{"formula": "Cu3OF5", "sg": "P1", "xc": "DFT (r2SCAN)", "charge-current spin polarization Pj [%]": -84}
{"formula": "VCrFrF₆", "sg": "Imma, #74", "xc": "r2SCAN+U", "charge-current spin polarization Pj [%]": 100}
{"formula": "ZrU₂K₂S₆", "sg": "C2/m, #12", "xc": "r2SCAN+rVV10", "charge-current spin polarization Pj [%]": 100}
{"formula": "PuTh₂Tl₃Te₆", "sg": "C2/m, #12", "xc": "r2SCAN+rVV10", "charge-current spin polarization Pj [%]": 96}
{"formula": "Am₂O₆S", "sg": "C2/c, #15", "xc": "DFT (r2SCAN)", "charge-current spin polarization Pj [%]": 100}
{"formula": "Rh₂Sr₃O₇", "sg": "I4/mmm, #139", "xc": "DFT (r2SCAN)", "charge-current spin polarization Pj [%]": -58}
{"formula": "RhSrBaO₃", "sg": "C2/m, #12", "xc": "DFT (r2SCAN)", "charge-current spin polarization Pj [%]": -100}
{"formula": "Mn₂PuGdAs₂O₂", "sg": "P4mm, #99", "xc": "DFT (r2SCAN)", "charge-current spin polarization Pj [%]": -100}
{"formula": "Ru₃FeLa₄As₄O₄", "sg": "P4̄2m, #111", "xc": "DFT (r2SCAN)", "charge-current spin polarization Pj [%]": 31}
{"formula": "Ni₃VP₄O₁₆", "sg": "Pm, #6", "xc": "r2SCAN+U", "charge-current spin polarization Pj [%]": 100}
{"formula": "RbAgPuSeS2", "sg": "P21/m", "xc": "r2SCAN+rVV10", "charge-current spin polarization Pj [%]": 28}
{"formula": "CrCoRbTe₃", "sg": "P2₁/m, #11", "xc": "r2SCAN+rVV10", "charge-current spin polarization Pj [%]": -53}
{"formula": "AmLiFrO₃", "sg": "Cmcm, #63", "xc": "DFT (r2SCAN)", "charge-current spin polarization Pj [%]": 100}
{"formula": "Rb3U2PuS6", "sg": "C2/m", "xc": "r2SCAN+rVV10", "charge-current spin polarization Pj [%]": 100}
{"formula": "CsCuUS4", "sg": "P21/m", "xc": "r2SCAN+rVV10", "charge-current spin polarization Pj [%]": -43}
{"formula": "Fe(SO4)2", "sg": "C2/m", "xc": "r2SCAN+U+rVV10", "charge-current spin polarization Pj [%]": -100}
{"formula": "Pu₂Na₃F₈", "sg": "Cmmm, #65", "xc": "r2SCAN+U", "charge-current spin polarization Pj [%]": 100}
{"formula": "RhBa₄O₆", "sg": "I4/mmm, #139", "xc": "DFT (r2SCAN)", "charge-current spin polarization Pj [%]": -58}
{"formula": "AgCuMnCl6", "sg": "C2/c", "xc": "r2SCAN+U", "charge-current spin polarization Pj [%]": 100}
{"formula": "Mn₂Sr₃O₅Cl₂", "sg": "I4/mmm, #139", "xc": "r2SCAN+U", "charge-current spin polarization Pj [%]": 100}
{"formula": "TiRh₃Sr₈O₁₆", "sg": "I4̄2m, #121", "xc": "DFT (r2SCAN)", "charge-current spin polarization Pj [%]": -100}
{"formula": "BiBa₅As₂", "sg": "I4/mcm, #140", "xc": "r2SCAN+rVV10", "charge-current spin polarization Pj [%]": 96}
{"formula": "SnY₃CN", "sg": "P3̄m1, #164", "xc": "DFT (r2SCAN)", "charge-current spin polarization Pj [%]": 2}
{"formula": "Ti₂O₃F", "sg": "Pmn2₁, #31", "xc": "r2SCAN+U", "charge-current spin polarization Pj [%]": 100}
{"formula": "SnV₅P₆O₂₄", "sg": "P1, #1", "xc": "r2SCAN+U", "charge-current spin polarization Pj [%]": 100}
{"formula": "Tl3UNp3S8", "sg": "R-3m", "xc": "r2SCAN+rVV10", "charge-current spin polarization Pj [%]": 100}
{"formula": "TiRhSr₃O₇", "sg": "I4mm, #107", "xc": "DFT (r2SCAN)", "charge-current spin polarization Pj [%]": -60}
{"formula": "MnSbF₂", "sg": "R3̄m, #166", "xc": "r2SCAN+U+rVV10", "charge-current spin polarization Pj [%]": 0.0}
{"formula": "Cu2V6O15", "sg": "P-1", "xc": "r2SCAN+U", "charge-current spin polarization Pj [%]": 100}
{"formula": "KV₂P₄O₁₄", "sg": "P1̄, #2", "xc": "r2SCAN+U", "charge-current spin polarization Pj [%]": 100}
{"formula": "FeMg₁₄CuO₁₆", "sg": "Pmmm, #47", "xc": "r2SCAN+U", "charge-current spin polarization Pj [%]": 50}
{"formula": "TaAg₂F₈", "sg": "C2/m, #12", "xc": "r2SCAN+rVV10", "charge-current spin polarization Pj [%]": -100}